Computed values

crystal; space group; theory; remark; result
Ni4PtPd3Fe6; P1; EAM (force field); -; "shear modulus (VRH average) 44.88 GPa; polycrystalline Young's modulus (Hill) 122.5 GPa; frequency of the highest optical mode at Γ in the computed cell 263.5 cm^-1; formation energy referenced to the C2/m phases of Fe3Pt2Ni2 and Fe3Pd2Ni2 10.64 meV per atom; νH 0.365; polycrystalline longitudinal elastic wave velocity vl 4.494 km/s"
AgRbO2; Pmmm; r2SCAN; -; "shear modulus (VRH average) 23.80 GPa; polycrystalline Young's modulus (Hill) 61.73 GPa; νH 0.297; polycrystalline longitudinal elastic wave velocity vl 3.906 km/s; polycrystalline transverse sound velocity 2.100 km/s; Debye temperature (elastic) 269.7 K"
Zr4GaSi; I422; PET-MAD-S 1.6 (machine-learned potential); -; "shear modulus (VRH average) 63.37 GPa; polycrystalline Young's modulus (Hill) 155.8 GPa; single-crystal elastic constant C11 171.3 GPa; single-crystal elastic constant C12 56.83 GPa; single-crystal elastic constant C13 62.19 GPa; single-crystal elastic constant C33 158.2 GPa"
Sn2Te3S; Fmm2; r2SCAN+D3(BJ); -; "shear modulus (VRH average) 9.63 GPa; polycrystalline Young's modulus (Hill) 25.49 GPa; formation energy referenced to the P42/nmc phases of SnS2 and SnTe2 20.49 meV per atom; νH 0.324"
GaIn3P2Sb2; Amm2; PET-MAD-S 1.6+D3(BJ) (machine-learned potential); -; "shear modulus (VRH average) 26.12 GPa; polycrystalline Young's modulus (Hill) 67.74 GPa; frequency of the highest optical mode at Γ in the computed cell 308.9 cm^-1; νH 0.297; empirical Vickers hardness estimate 3.944 GPa; polycrystalline longitudinal elastic wave velocity vl 4.128 km/s"
Nb2Fe; I4/mcm; MEAM (force field); -; "shear modulus (VRH average) 45.50 GPa; polycrystalline Young's modulus (Hill) 125.4 GPa; single-crystal elastic constant C11 236.4 GPa; single-crystal elastic constant C12 135.7 GPa; single-crystal elastic constant C13 145.8 GPa; single-crystal elastic constant C33 211.1 GPa"
Pd5NiC2; C2; PET-OMat-S (machine-learned potential); -; "shear modulus (VRH average) 47.32 GPa; polycrystalline Young's modulus (Hill) 128.7 GPa; frequency of the highest optical mode at Γ in the computed cell 587.8 cm^-1; formation energy referenced to the R-3c phases of Ni3C and Pd3C 23.43 meV per atom; νH 0.360; polycrystalline longitudinal elastic wave velocity vl 4.664 km/s"
Al10As5P3Sb2; Pm; PET-OMat-S (machine-learned potential); -; "shear modulus (VRH average) 35.93 GPa; polycrystalline Young's modulus (Hill) 92.07 GPa; frequency of the highest optical mode at Γ in the computed cell 323.7 cm^-1; formation energy referenced to the R-3m phases of Al5As4Sb and Al5P4Sb 7.501 meV per atom; νH 0.281; polycrystalline longitudinal elastic wave velocity vl 5.247 km/s"
MoW6; Fmmm; EAM (force field); -; "shear modulus (VRH average) 153.7 GPa; polycrystalline Young's modulus (Hill) 394.8 GPa; νH 0.284"
FePd3Ag; C2/m; EAM (force field); -; "shear modulus (VRH average) 43.77 GPa; polycrystalline Young's modulus (Hill) 120.4 GPa; frequency of the highest optical mode at Γ in the computed cell 240.5 cm^-1; νH 0.375; polycrystalline longitudinal elastic wave velocity vl 4.462 km/s; polycrystalline transverse sound velocity 1.994 km/s"
Cu4Ge; P4/nbm; PET-OMAD-S (machine-learned potential); doubtful: it relaxed to a cell whose proportions differ from the given one's by over 8%; "shear modulus (VRH average) 14.22 GPa; polycrystalline Young's modulus (Hill) 41.12 GPa; single-crystal elastic constant C11 168.6 GPa; single-crystal elastic constant C12 123.5 GPa; single-crystal elastic constant C13 90.12 GPa; single-crystal elastic constant C33 200.5 GPa"
Ti3Hf4C2N5; R3m; PET-OMat-S (machine-learned potential); -; "shear modulus (VRH average) 157.7 GPa; polycrystalline Young's modulus (Hill) 388.3 GPa; single-crystal elastic constant C11 444.8 GPa; single-crystal elastic constant C12 126.2 GPa; single-crystal elastic constant C13 149.6 GPa; single-crystal elastic constant C33 426.1 GPa"